Calculated properties

PET-OMat-S (machine-learned potential) gives ordered ZnSn0.5Ge0.5As2 (Aem2, #39) a transverse elastic wave velocity in the polycrystal of 2.395 km/s and a Debye temperature from elastic constants of 271.0 K. PET-OMAD-S (machine-learned potential) predicts that Ag2ZnGeSe3Te (Amm2, #38) has a transverse elastic wave velocity in the polycrystal of 1.499 km/s and a Debye temperature from elastic constants of 171.0 K. r2SCAN predicts that lutetium germanide (LuGe) (Cmcm, #63) has a transverse elastic wave velocity in the polycrystal of 2.448 km/s and a Debye temperature from elastic constants of 292.9 K. SevenNet-0 (machine-learned potential) predicts that MoCu3RuNi3 (Amm2) has a transverse elastic wave velocity in the polycrystal of 2.383 km/s and a Debye temperature from elastic constants of 347.1 K. MACE-MPA-0 (machine-learned potential) predicts that intermetallic ZrRuCoGa (P-42m, #111) has a transverse elastic wave velocity in the polycrystal of 3.104 km/s and a Debye temperature from elastic constants of 420.0 K. optPBE-vdW predicts that monoclinic PdSe2 has a transverse elastic wave velocity in the polycrystal of 1.945 km/s and a Debye temperature from elastic constants of 232.1 K. PBEsol predicts that K2S5 (C2/m) has a transverse elastic wave velocity in the polycrystal of 2.296 km/s and a Debye temperature from elastic constants of 263.1 K. LDA gives Ga2AlN2P (Imm2, #44) a transverse elastic wave velocity in the polycrystal of 4.194 km/s and a Debye temperature from elastic constants of 582.4 K. PBEsol gives sodium lanthanum indium selenide (Na2LaInSe4) (P2/m, #10) a transverse elastic wave velocity in the polycrystal of 2.065 km/s and a Debye temperature from elastic constants of 231.3 K. PET-OMAD-S (machine-learned potential) gives intermetallic ZrPt2In (Pm-3m, #221) a transverse elastic wave velocity in the polycrystal of 1.504 km/s and a Debye temperature from elastic constants of 192.8 K. BEEF-vdW predicts that iron nitride (FeN) (I4/mmm, #139) has a transverse elastic wave velocity in the polycrystal of 3.476 km/s and a Debye temperature from elastic constants of 563.8 K. PET-OMAD-S (machine-learned potential) gives BeHgGe2As4 (Aem2, #39) a transverse elastic wave velocity in the polycrystal of 2.311 km/s and a Debye temperature from elastic constants of 272.6 K. PBEsol predicts that TiSiO4 (Pmmm, #47) has a transverse elastic wave velocity in the polycrystal of 5.730 km/s and a Debye temperature from elastic constants of 906.2 K. r2SCAN gives intermetallic Hf2MoMn3 (R-3m, #166) (remark: doubtful) a transverse elastic wave velocity in the polycrystal of 2.719 km/s and a Debye temperature from elastic constants of 360.8 K. PBEsol predicts that chromium vanadium titanium nitride (CrVTiN3) (P3m1, #156) (remark: not the ground state) has a transverse elastic wave velocity in the polycrystal of 5.395 km/s and a Debye temperature from elastic constants of 866.5 K. r2SCAN gives Ti2MnPt2CuSn2 (P-4m2) (remark: doubtful) a transverse elastic wave velocity in the polycrystal of 1.853 km/s and a Debye temperature from elastic constants of 246.0 K.